Task: estimate the PBEsol result for perovskite-type BaZrO<sub>3</sub> in which scandium replaces 1 of the zirconium atoms and fluorine replaces 1 of the oxygen atoms in 8 formula units (most stable of the arrangements considered, mechanically free, symmetry Pm, pseudocubic a, b, c from shortest to longest) (remark: not checked against measurements; the cell is polar, so this may be a frozen ferroelectric's response; its symmetry isn't settled; includes local shifts around the defects).
Answer: ionic contribution to the polarization based on formal charges 2.0 μC/cm²